First-principles data

At the rev-vdW-DF2 level, the band of the Si-O stretch of OH bonded to Si (mixed with the motion of the slab's own bonds; one mode per cell) at the reacting site after the step O-H* + O-SiCl3* → (O)2SiCl2* + HCl (earlier: SiCl4 binds at O-H and loses Cl as HCl) on amorphous SiO2 with a surface OH density of 4.1 nm⁻² (slab model with a cell area of 1.5 nm²) (remark: not checked against measurements; one small patch, and a learned potential made the glass; the product may have lower forms) shows an IR intensity per cell with the field normal to the surface of 12 km/mol.
According to binary-encounter-Bethe (BEB) theory on G0W0 levels//ωB97X-D3(BJ), gaseous Co(CO)(NO) (name: carbonyl(nitrosyl)cobalt) (remark: not checked against measurements; spin-contaminated) has an electron-impact ionization rate constant (Maxwellian EEDF, Te = 2 eV) of 4.2e-16 m³/s, an electron-impact ionization rate constant (Maxwellian EEDF, Te = 3 eV) of 2.6e-15 m³/s, an electron-impact ionization rate constant (Maxwellian EEDF, Te = 5 eV) of 1.4e-14 m³/s and an electron-impact ionization rate constant (Maxwellian EEDF, Te = 10 eV) of 6.6e-14 m³/s.
At the HISS level, a Si dangling bond (backed by three Si, a model of the Pb1 centre) near the interface of SiO2 on Si(001), model 2 (1.1 Å into the Si from interface 2, total charge +1, reaction: Si-H → H in one of that atom's back bonds) (remark: one path at one site in one model; the same calculation in HSE06 missed its lab check) shows a transition-state energy relative to the neutral passivated site and a hole at the Si valence-band maximum of 1.82 eV and a relative energy of the final state, referenced to the neutral passivated site and a Si VBM hole of 1.34 eV.
At the RPBE level, the He interstitial (He_i) in cobalt metal (Co) (space group P6_3/mmc, hexagonal) (FM, ground-state site, 3-fold Co coordination of He, μ(He) from He gas) (remark: not checked against measurements) shows an energy of solution ΔE_sol (ZPE not included) of 4.73 eV and a heat of solution with zero-point correction of 4.82 eV.
According to rev-vdW-DF2//r2SCAN+rVV10, the etch step (*C)2(*CF)CF + F(g) → (*C)2CF2 + *CF• (F• breaking the C-C dimer bond) on F-terminated diamond(100)-(2×1) with one F per dimer atom (in-plane supercell area: 1.01 nm2) (remark: r2SCAN+rVV10 missed its lab check on barriers; semilocal DFT tends to lower or remove radicals' barriers) has an activation energy Ea, referenced to the adsorbed state of 2.16 eV, a transition-state energy vs. reactants at infinite separation of 2.00 eV and an Ea,rev of 0.83 eV.
According to r2SCAN, an O atom (bonded to 2 Ga and 1 Zn; 3.61 Å from the defect) (the lower in shift of 2 such) at an O vacancy (charge +2; the missing O was bonded to 4 Zn; nearest metals Zn at 2.2 Å, Zn at 2.6 Å, Zn at 2.8 Å, Ga at 3.1 Å and Zn at 3.3 Å) in amorphous Ga-Zn oxide (Ga:Zn = 1:2) (remark: not checked against measurements; a learned potential made the glass; includes a lasting rearrangement of the glass; without the cell's charged background, about 0.2 eV higher per unit of positive charge; with the core hole its sign may differ) has an initial-state oxygen 1s core-electron binding energy minus its mean value in the film without defects of -0.25 eV and an O 1s BE shift (initial state only, same atom, defective minus pristine) of 0.01 eV.
At the r2SCAN level, an In atom (bonded to 5 O; 3.84 Å from the defect) at an O vacancy (charge +2; the missing O was bonded to 3 In; nearest metals In at 2.2 Å, In at 2.5 Å, In at 3.1 Å, Ga at 3.5 Å and In at 3.5 Å) in amorphous multicomponent oxide with In, Ga and Zn cations in a mole ratio of 3:1:1 (remark: such values missed their lab check, which had only other elements; a learned potential made the glass) shows an indium-115 quadrupolar coupling C_Q of -249 MHz and an asymmetry parameter η of the electric field gradient tensor of 0.87.
At the r2SCAN level, a V_O–2H complex near the o-Hf0.5Zr0.5O2(100)/a-SiO2 interface (depth into orthorhombic Hf0.5Zr0.5O2 from interface 1: 3.0 Å) (remark: one site in one model; the passivant doesn't stay bonded at the defect; its depth differs with its charge; this method missed its lab check) shows a r(O-H) at charge +4 of 0.970 Å, a harmonic O-H stretch wavenumber, charge state +4 of 3623 1/cm, an anharmonic O-H stretch wavenumber, charge state +4 of 3406 1/cm, a harmonic ν̃(O–D) for defect charge +4 of 2638 1/cm and a ν_anh(O-D), charge +4 of 2523 1/cm.
According to PBEsol, the band of the antisymmetric C-H stretch of CH3 bonded to C (mixed with the symmetric C-H stretch of CH2 bonded to C and Ir; 2 modes per cell) at the reacting site before the step Et* + H* → C2H6 (earlier: C2H6 dissociates at a bond to H) on clean Ir(111) (slab model with a cell area of 1.0 nm²) (remark: not checked against measurements) has an IR intensity per cell with the field normal to the surface of 6.8 km/mol.
According to HSE06 ΔSCF on r2SCAN+rVV10 geometries, a surface Hf atom (bonded to 6 O, and to S of the adsorbate; 1.1 Å below the adsorbate-free surface's top heavy atom) beside intact adsorbed MeSH on bare, unpassivated (-111) surface of the monoclinic polymorph of HfO2 (surface coverage 0.76 nm⁻²) (remark: its lab check passed, but had no case like this; its calibration, in a metal, may not carry over; at best metastable, as a reacted form is lower; less sure for a transition metal in a compound) has a BE(Hf 4f7/2) relative to E_vac of the surface prior to adsorption (single-line experimental calibration) of 21.72 eV.
According to optB88-vdW//rev-vdW-DF2, CH3CHCHC adsorbed on Mo/Si-terminated tetragonal MoSi2(110) (remark: the same calculation in rev-vdW-DF2 missed its lab check) has a reaction energy of formation from gaseous CH4 and gaseous H2 of 2.83 eV.
According to r2SCAN+rVV10, wurtzite Zn0.67Mg0.33O with Sc on 4.17% of the cation sites and compensating vacancies on 2.08% of the cation sites (stress-free, one quasi-random Zn29Mg16Sc2O48 cell, lowest unconstrained path found for polarization reversal in 48 formula units) (remark: not checked against measurements) has a polarization switching barrier of 21.9 meV per formula unit.